With GGA-PBEsol, we obtain for Nb$_{12}$AlGe$_{2}$Sb(211) surface (Fm$\bar{3}$, cubic) a WF of 3.90 eV.